Formula & Space group & Case & Functional & Remark & Result \\
\hline
FePt2 & P-3m1 & on the lattice of FeCo2 & PW91 & - & D(E) averaged from about 0.2 eV below to about 0.2 eV above EF 1.015 states/eV per atom; average electron speed at the Fermi level 4.588 10⁵ m/s; spin polarisation near the Fermi level 4.93 %; largest atomic spin magnetic moment 2.272 Bohr magnetons \\
ZrCl₃ & P6₃/mcm & - & PBE+D3(BJ) & doubtful: the average over energy may be far from the value at the Fermi level itself, and can even change the other way & D(E) averaged from about 0.2 eV below to about 0.2 eV above EF 0.385 states/eV per atom \\
CrFeCl₄ & Cm & +2.4% biaxial strain in the (001) plane, other dimensions held & rev-vdW-DF2 & - & D(E) averaged from about 0.2 eV below to about 0.2 eV above EF 0.676 states/eV per atom; spin polarisation near the Fermi level -51.78 %; largest atomic spin magnetic moment 3.613 Bohr magnetons; energy difference ΔE with respect to the unstrained lattice 5.780 meV/atom; average in-plane stress (tensile positive) 1.936 GPa \\
ordered Ge₀.₈₇₅Si₀.₁₂₅ & R3 & +2.25% shear strain between [0001] and [1-100] & DFT (LDA) & - & D(E) averaged from about 0.2 eV below to about 0.2 eV above EF 0.173 states/eV per atom; energy difference ΔE with respect to the unstrained lattice 1.595 meV/atom; shear stress σs 1.124 GPa \\
ZrNbTi₂Si₄ & Pmm2 & at 10 GPa & DFT-r2SCAN & - & D(E) averaged from about 0.2 eV below to about 0.2 eV above EF 0.482 states/eV per atom \\
Mg₂GeHgO₄ & R3m & - & LAK & - & D(E) averaged from about 0.2 eV below to about 0.2 eV above EF 0.161 states/eV per atom \\
NbMnSi & P-62m & +3% biaxial strain in the (0001) plane, other dimensions held & DFT-PBEsol & - & D(E) averaged from about 0.2 eV below to about 0.2 eV above EF 0.791 states/eV per atom; spin polarisation near the Fermi level 48.57 %; largest atomic spin magnetic moment 0.763 Bohr magnetons; energy difference ΔE with respect to the unstrained lattice 35.34 meV/atom; average in-plane stress (tensile positive) 13.34 GPa \\
ordered W₀.₅Mo₀.₅ & Cmmm & +1.6% uniaxial strain along [001], other dimensions held & TPSS & - & D(E) averaged from about 0.2 eV below to about 0.2 eV above EF 0.543 states/eV per atom; average electron speed at the Fermi level 7.585 10⁵ m/s \\
SnZnO₂ & P-6m2 & - & DFT-PBE & - & D(E) averaged from about 0.2 eV below to about 0.2 eV above EF 0.193 states/eV per atom; average electron speed at the Fermi level 5.146 10⁵ m/s \\
ZrHf4N5 & Immm & - & SCAN & - & D(E) averaged from about 0.2 eV below to about 0.2 eV above EF 0.283 states/eV per atom \\
Zr2TaNbN4 & P-6m2 & -0.75% biaxial strain in the (11-20) plane & DFT-PBE & - & D(E) averaged from about 0.2 eV below to about 0.2 eV above EF 0.400 states/eV per atom; energy difference ΔE with respect to the unstrained lattice 2.509 meV/atom; average in-plane stress (tensile positive) -4.446 GPa \\
Cu5NiSn2 & Amm2 & - & DFT-r2SCAN & - & D(E) averaged from about 0.2 eV below to about 0.2 eV above EF 0.380 states/eV per atom \\
SrNi₂As₂ & P4/nmm & - & optB88-vdW & - & D(E) averaged from about 0.2 eV below to about 0.2 eV above EF 0.686 states/eV per atom \\
Ta4GeC3 & P-43m & +1% uniaxial strain along [001] & PBE+SOC & - & D(E) averaged from about 0.2 eV below to about 0.2 eV above EF 0.382 states/eV per atom \\
BiRuO₃ & R3c & -1% biaxial strain in the (11-20) plane & DFT-PBE & - & D(E) averaged from about 0.2 eV below to about 0.2 eV above EF 0.603 states/eV per atom \\
GeSb₂S₄ & - & nanosheet, on the lattice of GeSb2Se4 & vdW-DF2 & doubtful & D(E) averaged from about 0.2 eV below to about 0.2 eV above EF 0.178 states/eV per atom \\
MgAg₅P & P4/mmm & - & DFT-PBE & - & D(E) averaged from about 0.2 eV below to about 0.2 eV above EF 0.322 states/eV per atom \\
LaPd₃ & Pm-3m & on the lattice of ScPd3 & AM05 & - & D(E) averaged from about 0.2 eV below to about 0.2 eV above EF 0.203 states/eV per atom; average electron speed at the Fermi level 8.372 10⁵ m/s \\
PtReTe4 & P2/m & - & DFT-PBEsol & - & D(E) averaged from about 0.2 eV below to about 0.2 eV above EF 0.669 states/eV per atom; spin polarisation near the Fermi level 9.92 %; largest atomic spin magnetic moment 0.499 Bohr magnetons \\
AlB2-type NbB2 & P6/mmm & +1.5% uniaxial strain along [1-100] & DFT-r2SCAN & - & D(E) averaged from about 0.2 eV below to about 0.2 eV above EF 0.322 states/eV per atom; average electron speed at the Fermi level 8.477 10⁵ m/s; energy difference ΔE with respect to the unstrained lattice 3.518 meV/atom; tension-positive uniaxial stress 7.684 GPa \\
V₃CN₂ & R32 & on the lattice of Nb3CN2 & DFT (LDA) & - & D(E) averaged from about 0.2 eV below to about 0.2 eV above EF 0.839 states/eV per atom \\
VGeSi & I4mm & - & LDA (VWN) & - & D(E) averaged from about 0.2 eV below to about 0.2 eV above EF 0.419 states/eV per atom \\
WSiC2 & R3m & +2.25% uniaxial strain along [0001] & DFT-PBEsol & - & D(E) averaged from about 0.2 eV below to about 0.2 eV above EF 0.404 states/eV per atom; average electron speed at the Fermi level 3.409 10⁵ m/s \\
HfSSe & P6₃mc & - & DFT (LDA) & doubtful & D(E) averaged from about 0.2 eV below to about 0.2 eV above EF 0.139 states/eV per atom \\
ScN & P6₃/mmc & started as P-3m1 & DFT-r2SCAN & - & D(E) averaged from about 0.2 eV below to about 0.2 eV above EF 0.037 states/eV per atom \\
GeGa₂Te₄ & R-3m & - & DFT-PBE & - & D(E) averaged from about 0.2 eV below to about 0.2 eV above EF 0.398 states/eV per atom \\
rock-salt VO & - & - & DFT (LDA) & not the ground state; doubtful & D(E) averaged from about 0.2 eV below to about 0.2 eV above EF 1.105 states/eV per atom; average electron speed at the Fermi level 4.655 10⁵ m/s \\
CaY & Pm-3m & -1% uniaxial strain along [110] & vdW-DF-cx & - & D(E) averaged from about 0.2 eV below to about 0.2 eV above EF 1.586 states/eV per atom; average electron speed at the Fermi level 2.412 10⁵ m/s; energy difference ΔE with respect to the unstrained lattice 0.310 meV/atom; tension-positive uniaxial stress -0.334 GPa \\
NbMoAs2 & Pmm2 & - & DFT-PBE & - & D(E) averaged from about 0.2 eV below to about 0.2 eV above EF 0.426 states/eV per atom; average electron speed at the Fermi level 4.004 10⁵ m/s \\
SnHgZnO₃ & Cm & at 8 GPa & revTPSS & - & D(E) averaged from about 0.2 eV below to about 0.2 eV above EF 0.046 states/eV per atom \\
VS₂ & P-3m1 & - & LDA+SOC & - & D(E) averaged from about 0.2 eV below to about 0.2 eV above EF 0.684 states/eV per atom; average electron speed at the Fermi level 3.443 10⁵ m/s \\
B₃AlP₂Sb₂ & Amm2 & - & DFT-PBEsol & - & D(E) averaged from about 0.2 eV below to about 0.2 eV above EF 0.153 states/eV per atom \\